compound  space group  case  method  remark  surface energy σ [J/m²]
HfZrO4  I-4m2, no. 119  (100) facet, 6.0 Å thick layer  PET-OMAD-S (machine-learned potential)  -  1.05
Ni4As3Bi  Imm2, no. 44  (100) facet, 5.5 Å thick layer  DFT (LDA)  doubtful: it includes the strain energy of another functional's geometry  1.21
ZnSnN2  P-6m2, no. 187  (11-20) facet, 7.4 Å thick layer  PET-OMAD-S (machine-learned potential)  -  1.05
Ag2Ga  P-62m, no. 189  (10-10) facet, 13.6 Å thick layer  MACE-MPA-0 (machine-learned potential)  -  0.75
HfRe2  P63/mmc  (10-10) surface, 4.5 Å film  PET-MAD-S 1.6 (machine-learned potential)  -  3.20
YSn3  Pm-3m, no. 221  (111) facet, 10.6 Å thick layer  DFT-PBE  doubtful: it includes the strain energy of another functional's geometry  0.34
Na2Zn  I4/mcm  (101) surface, 6.7 Å film  PBE+D3(BJ)  doubtful: it includes the strain energy of another functional's geometry  0.44
IrCo  C2/m, no. 12  (001) facet, 4.3 Å thick layer  RPBE  doubtful: it includes the strain energy of another functional's geometry  2.86
NbMo2  Fmmm  (100) surface, 7.9 Å film  PET-OMAD-S (machine-learned potential)  -  3.27
BaNi2As2  C2/m, no. 12  (010) facet, 8.4 Å thick layer  DFT-PBEsol  doubtful: it includes the strain energy of another functional's geometry  0.77
4H-ZnS  -  (11-20) facet, 9.6 Å thick layer  DFT-PBE  -  0.40
C49 TiSi2  -  (100) facet, 7.1 Å thick layer  DFT (LDA)  -  2.38
ZrTiNbN3  Imm2  (010) surface, 8.8 Å film  DFT-PBE  doubtful: it includes the strain energy of another functional's geometry  1.15
LaLuO3  Pnma  (001) surface, 5.8 Å film  DFT-PBEsol  -  1.23
Al2AsSb  P-4m2, no. 115  (100) facet, 19.1 Å thick layer  DFT (LDA)  doubtful: it includes the strain energy of another functional's geometry  0.75
HfTiMo2Si4  C2/m, no. 12  (100) facet, 6.3 Å thick layer  DFT-PBEsol  -  2.51
cubic CdS  F-43m, no. 216  (110) facet, 14.4 Å thick layer  DFT (LDA)  -  0.60
In2Bi  P63/mmc, no. 194  (11-20) facet, 10.8 Å thick layer  DFT-PBE  doubtful: it includes the strain energy of another functional's geometry  0.25
AuSn2Sb2  Aea2  (100) surface, 13.1 Å film  DFT-PBE  doubtful: it includes the strain energy of another functional's geometry  0.24
TaNb2C3  I4/mmm, no. 139  (001) facet, 6.7 Å thick layer  DFT (r2SCAN)  doubtful: it includes the strain energy of another functional's geometry  1.54
PtNiGeSi  Pmn21  (100) surface, 7.0 Å film  DFT-PBE  doubtful: it includes the strain energy of another functional's geometry  1.41
CoCuSi2  Pmc21, no. 26  (010) facet, 5.6 Å thick layer  DFT-PBEsol  -  1.90
Cu3Se2  P-421m, no. 113  (100) facet, 9.4 Å thick layer  vdW-DF2  doubtful: it includes the strain energy of another functional's geometry  0.79
HgZnSe2  R3m  (11-20) surface, 6.2 Å film  DFT (LDA)  -  0.39